- La3BiO3 (C2/m): MACE-MPA-0 (machine-learned potential) G_VRH 26.16 GPa, Young's modulus (Voigt–Reuss–Hill average) 70.17 GPa, Poisson's ratio from the Hill-averaged bulk and shear moduli 0.341, longitudinal sound speed in the polycrystalline material 3.922 km/s, polycrystalline shear wave velocity 1.927 km/s, Debye temperature derived from elastic moduli 227.6 K
- Au2GeSb (R3m): MACE-MPA-0 (machine-learned potential) G_VRH 7.56 GPa, Young's modulus (Voigt–Reuss–Hill average) 21.92 GPa, elastic stiffness coefficient c11 72.27 GPa, elastic stiffness coefficient c12 65.45 GPa, elastic stiffness coefficient c13 69.09 GPa, elastic stiffness coefficient c33 108.9 GPa